Simulation summary

formula	system	functional	remark	Mo-Ge distance at the transition state (a bond that the reaction forms) [Å]	Cl-Si distance at the transition state (a bond that the reaction forms) [Å]	Mo-Cl distance at the transition state (a bond that the reaction breaks) [Å]	Ge-Si distance at the transition state (a bond that the reaction breaks) [Å]	lower bound on the transition state's imaginary frequency [cm-1]
OH/H-terminated Si0.5Ge0.5(100) (Si-OH and Ge-H on every dimer, alternating from side to side along the row)	reaction MoOCl4 → MoOCl3* + Cl* (opening one of the surface's Si-Ge bonds), surface cell area 1.22 nm²	r²SCAN+rVV10	one random arrangement of the alloy; the saddle covers only part of the step; the saddle may be that of another motion	3.79	2.32	2.53	3.78	63